compound	space group	functional	energy of formation [eV/atom]
monoclinic Lu$_4$ZrGe$_2$O$_{12}$	C2/m	HSE06	-3.1
hexagonal Hf$_4$SiB$_7$	P$\bar{6}$m2	r²SCAN	-0.9
trigonal YSi$_9$O$_2$	P$\bar{3}$m1	r²SCAN	-1.0
monoclinic MgGa$_4$Al$_7$Nb$_3$O$_{24}$	Cm	r²SCAN	-2.9
HfSnS3	Pnma	HSE06+D3	-1.3
monoclinic Li$_2$MgTa$_2$Nb$_2$O$_8$	P2/m	r²SCAN	-2.7
orthorhombic Tl$_2$TaNbO$_6$	Imma	HSE06	-2.2
monoclinic KTl$_3$Cu$_4$O$_4$	Cm	r2SCAN+U	-0.8